Computed values

HSE06 + SOC run on hexagonal Ba3YB9O18 (space group P6_3/m), positive charge carriers (holes) (remark: The holes are so heavy that they may hop rather than move in bands, which the calculation assumes) finished: maximum S²σ/τ at room temperature = 7.3 ×10¹⁰ W/(m K² s), maximum S²σ/τ at 600 K = 8.8 ×10¹⁰ W/(m K² s), maximum S²σ/τ at 900 K = 9.3 ×10¹⁰ W/(m K² s)